First-principles data

An In atom (with a share of the trapped electrons; neighbours O at 2.13, 2.20, 2.37 and 2.42 Å; nearest metal Zn at 2.82 Å; 5.24 Å from the defect) at interstitial H (charge -1; as a hydroxyl; nearest metals Ga at 2.5 Å, In at 2.7 Å, In at 2.8 Å, In at 3.0 Å and Ga at 3.0 Å) in amorphous mixed oxide of indium, gallium and zinc in the atomic proportions 2:3:1 was studied in LAK ΔSCF on r2SCAN geometries (remark: not checked against measurements; a learned potential made the glass; it may ionize in a larger cell; metals trap two of the electrons, and in HSE06 such forms are almost never as stable as charge +1; without the cell's charged background, about 0.2 eV higher per unit of positive charge), where its In 3d core-level binding energy shift relative to the In average in the defect-free film equals -0.76 eV.
An In atom (with a share of the trapped electrons; neighbours O at 2.15, 2.23, 2.25 and 2.37 Å; nearest metal In at 3.02 Å; 3.83 Å from the defect) at interstitial H (charge -1; as a hydroxyl; nearest metals In at 2.6 Å, In at 2.8 Å, In at 2.8 Å, In at 2.8 Å and In at 3.2 Å) in amorphous In-Zn oxide (In:Zn = 2:1) was studied in r2SCAN ΔSCF (remark: not checked against measurements; a learned potential made the glass; it may ionize in a larger cell; metals trap two of the electrons, and in HSE06 such forms are almost never as stable as charge +1; includes a lasting rearrangement of the glass; without the cell's charged background, about 0.2 eV higher per unit of positive charge), where its In 3d core-level binding energy shift relative to the In average in the defect-free film equals -0.03 eV.
An In atom (with a share of the trapped electrons; neighbours O at 2.15, 2.22, 2.23 and 2.55 Å; nearest metal In at 3.05 Å; 1.82 Å from the defect) at an O vacancy with one H 4.3 Å away (charge -1; as H on metal; the missing O was bonded to 2 In and 1 Ga; the metals nearest to the vacant site are In at 1.8 Å, In at 2.0 Å, In at 2.2 Å, In at 2.3 Å and In at 3.8 Å) in amorphous In-Ga mixed oxide with a molar In-to-Ga ratio of 2:1 was studied in r2SCAN ΔSCF (remark: not checked against measurements; a learned potential made the glass; it may ionize in a larger cell; metals trap two of the electrons, and in HSE06 such forms are almost never as stable as charge +1; without the cell's charged background, about 0.2 eV higher per unit of positive charge), where its In 3d core-level binding energy shift relative to the In average in the defect-free film equals -0.17 eV.
An In atom (with a share of the trapped electrons; neighbours O at 2.08, 2.13 and 2.18 Å; nearest metal In at 2.95 Å; 4.0 Å from the defect) at an O vacancy holding one H (charge -1; as H on metal; the missing O was bonded to 2 In, 1 Ga and 1 Zn; nearest metals Ga at 1.9 Å, Zn at 2.1 Å, In at 2.2 Å, In at 2.4 Å and In at 3.6 Å) in amorphous In-Ga-Zn oxide (In:Ga:Zn = 3:2:1) was studied in LAK ΔSCF on r2SCAN geometries (remark: not checked against measurements; a learned potential made the glass; it may ionize in a larger cell; metals trap two of the electrons, and in HSE06 such forms are almost never as stable as charge +1; without the cell's charged background, about 0.2 eV higher per unit of positive charge), where its In 3d core-level binding energy shift relative to the In average in the defect-free film equals -0.87 eV.